{"formula": "wurtzite aluminium phosphide", "xc": "LDA", "volume [Å³/atom]": 20}
{"formula": "Hf2NbSn", "sg": "Cmcm", "xc": "r²SCAN", "volume [Å³/atom]": 21}